Simulation summary

| crystal | space group | case | method | magnetic moment [μB/atom] |
|---|---|---|---|---|
| tetragonal Co2NiAl | I4/mmm | (100) facet, 7.0 Å film | DFT-LDA | 0.7 |